rev-vdW-DF2 gives W2PtSe2Te4 (P3m1) (on the lattice of Cr2PtSe2Te4) a mean distance to the nearest neighbour of 2.662 Å and a mean distance from the W site to its 6 nearest neighbours of 2.695 Å.
PBE predicts that tungsten chromium oxide (WCrO$_6$) (P4mm, no. 99) (in the WMoO$_6$ lattice) (remark: doubtful) has a mean distance to the nearest neighbour of 1.758 Å and a mean distance from the Cr site to its 5 nearest neighbours of 1.799 Å.
PBEsol gives Ga2AlP3 (P3m1) (on the lattice of Ga2AlAs3) a mean distance to the nearest neighbour of 2.453 Å and a mean distance from the P site to its 4 nearest neighbours of 2.455 Å.
PBEsol gives copper indium gallium oxide (Cu$_2$InGaO$_4$) (P$\bar{3}$m1, no. 164) ([1$\bar{1}$00], [0001] shear strain component = +1.12%) a mean distance to the nearest neighbour of 1.899 Å, a shortest distance from Ga to its first shell of neighbours of 2.046 Å and a longest distance from Ga to its first shell of neighbours of 2.048 Å.
PBEsol gives Au$_5$Pd$_3$Sn$_8$ intermetallic (P$\bar{3}$m1, no. 164) (in the Au$_5$Cu$_3$Sn$_8$ lattice) a mean distance to the nearest neighbour of 2.698 Å and a mean distance from the Pd site to its 8 nearest neighbours of 2.717 Å.
PBE predicts that Zr2Ge2PBr (P4mm) (on the lattice of Zr2Ge2PCl) has a mean distance to the nearest neighbour of 2.716 Å and a mean distance from the Br site to its 5 nearest neighbours of 2.790 Å.
PBEsol gives ZnGePAs (P3m1, no. 156) (in the ZnPbPAs lattice) a mean distance to the nearest neighbour of 2.431 Å and a mean distance from the Ge site to its 4 nearest neighbours of 2.544 Å.
r2SCAN gives a sheet of Ga$_2$In$_2$SSe$_3$ (+4.8% in-plane biaxial strain) a mean distance to the nearest neighbour of 2.567 Å, a height between the outermost atoms of 4.931 Å, a shortest distance from Ga to its first shell of neighbours of 2.555 Å and a longest distance from Ga to its first shell of neighbours of 2.631 Å.